## amorphous InGaZnO4, In atom (neighbours O at 2.03, 2.13, 2.18 and 2.20 Å; nearest metal Zn at 3.03 Å; 1.82 Å from the defect) with the most spin in its sphere at an O vacancy (charge +1; the missing O was bonded to 2 In, 1 Ga and 1 Zn; nearest metals In at 1.8 Å, In at 2.1 Å, Ga at 2.1 Å, Zn at 2.7 Å and In at 3.1 Å)
DFT-r2SCAN results
remark: not checked against measurements; a learned potential made the glass; this method's Ga and In couplings were 30 to 70% too small in two measured radicals; the isotropic part lacks core polarization
a_iso(¹¹⁵In): 2459 MHz
principal ¹¹⁵In hyperfine coupling constant of least magnitude: 2387 MHz
principal ¹¹⁵In hyperfine coupling constant of intermediate magnitude: 2391 MHz
principal value of A(¹¹⁵In) with the largest magnitude: 2598 MHz